Simulation summary

GGA-PBEsol run on chromium ruthenium phosphide Cr3Ru3P2 [Pm] finished: shortest center-to-vertex distance in the Cr coordination polyhedron = 2.263 Å, longest Cr bond length in the first coordination shell = 2.891 Å
r2SCAN+rVV10+SOC run on CsAsF6 [R-3] finished: mean atomic volume = 16.1 Å^3/atom